[LAK on r2SCAN geometries] a-InGaZnO4 (low density, 5.24 g/cc), O atom (bonded to 4 In at 2.11 to 2.50 Å), quenched, defect-free, sample ID 2 (remark: such values missed their lab check; a learned potential made the glass): NQCC C_Q for ¹⁷O = 2.88 MHz